First-principles data

Compound	Space group	Theory	Result
Ti₃Ir₃Al₂	R3m, #160	DFT (PBEsol)	atomic volume 14 Å³ per atom
Sr₅Ag₂O₈	I4/mmm, #139	DFT (r2SCAN)	shear elastic modulus 40 GPa; Young's modulus 106 GPa
HgSbP	I212121	DFT (r2SCAN)	net magnetization 0.0 μ_B/atom
Cs₂Cu(SO₄)₂·6H₂O	P2₁/c, #14	r²SCAN+U+rVV10	bulk modulus B0 30 GPa